First-principles data

According to r2SCAN meta-GGA, ZnMgSc (#194) has an optical reflectivity R at 450 nm of 52 %, an optical reflectivity R at 550 nm of 48 %, an optical reflectivity R at 633 nm of 51 % and an optical reflectivity R at 650 nm of 51 %.
At the r²SCAN+rVV10 level, CaAg2Rb3Br9 (#164) shows an optical reflectivity R at 450 nm of 3 %, an optical reflectivity R at 550 nm of 13 %, an optical reflectivity R at 633 nm of 12 % and an optical reflectivity R at 650 nm of 10 %.
According to r2SCAN meta-GGA, GaAgLa (#44) has an optical reflectivity R at 450 nm of 53 %, an optical reflectivity R at 550 nm of 56 %, an optical reflectivity R at 633 nm of 58 % and an optical reflectivity R at 650 nm of 58 %.
According to r2SCAN meta-GGA, LaIrB (Cmce) has an optical reflectivity R at 450 nm of 44 %, an optical reflectivity R at 550 nm of 42 %, an optical reflectivity R at 633 nm of 44 % and an optical reflectivity R at 650 nm of 44 %.
At the r²SCAN+rVV10 level, Bi5Y6Te (#12) shows an optical reflectivity R at 450 nm of 40 %, an optical reflectivity R at 550 nm of 41 %, an optical reflectivity R at 633 nm of 40 % and an optical reflectivity R at 650 nm of 40 %.
At the r2SCAN meta-GGA level, BaAuGa3 (Cmcm) shows an optical reflectivity R at 450 nm of 53 %, an optical reflectivity R at 550 nm of 53 %, an optical reflectivity R at 633 nm of 57 % and an optical reflectivity R at 650 nm of 58 %.
At the r2SCAN meta-GGA level, Pd7MgSb2As2 (#139) shows an optical reflectivity R at 450 nm of 63 %, an optical reflectivity R at 550 nm of 67 %, an optical reflectivity R at 633 nm of 66 % and an optical reflectivity R at 650 nm of 65 %.
At the r2SCAN meta-GGA level, Rh3Cu3S8 (#166) shows an optical reflectivity R at 450 nm of 48 %, an optical reflectivity R at 550 nm of 40 %, an optical reflectivity R at 633 nm of 38 % and an optical reflectivity R at 650 nm of 38 %.
At the r2SCAN meta-GGA level, Ga4Co5Ge (#123) shows an optical reflectivity R at 450 nm of 44 %, an optical reflectivity R at 550 nm of 47 %, an optical reflectivity R at 633 nm of 48 % and an optical reflectivity R at 650 nm of 49 %.
At the r2SCAN meta-GGA level, Bi2AuRh (#164) shows an optical reflectivity R at 450 nm of 59 %, an optical reflectivity R at 550 nm of 64 %, an optical reflectivity R at 633 nm of 64 % and an optical reflectivity R at 650 nm of 64 %.
According to r2SCAN meta-GGA, InRhCa2Sr (#123) has an optical reflectivity R at 450 nm of 35 %, an optical reflectivity R at 550 nm of 45 %, an optical reflectivity R at 633 nm of 44 % and an optical reflectivity R at 650 nm of 44 %.
According to r2SCAN meta-GGA, famatinite Cu3SbS4 (#121) has an optical reflectivity R at 450 nm of 30 %, an optical reflectivity R at 550 nm of 26 %, an optical reflectivity R at 633 nm of 28 % and an optical reflectivity R at 650 nm of 28 %.
At the r2SCAN meta-GGA level, Al2Ni2La (#70) shows an optical reflectivity R at 450 nm of 48 %, an optical reflectivity R at 550 nm of 48 %, an optical reflectivity R at 633 nm of 52 % and an optical reflectivity R at 650 nm of 54 %.
According to r2SCAN meta-GGA, In3Hf2 (#43) has an optical reflectivity R at 450 nm of 52 %, an optical reflectivity R at 550 nm of 53 %, an optical reflectivity R at 633 nm of 56 % and an optical reflectivity R at 650 nm of 56 %.
According to r2SCAN meta-GGA, PtSiBi (#12) has an optical reflectivity R at 450 nm of 53 %, an optical reflectivity R at 550 nm of 57 %, an optical reflectivity R at 633 nm of 56 % and an optical reflectivity R at 650 nm of 57 %.
According to r2SCAN meta-GGA, SrRhGa (P4/nmm) has an optical reflectivity R at 450 nm of 46 %, an optical reflectivity R at 550 nm of 47 %, an optical reflectivity R at 633 nm of 56 % and an optical reflectivity R at 650 nm of 57 %.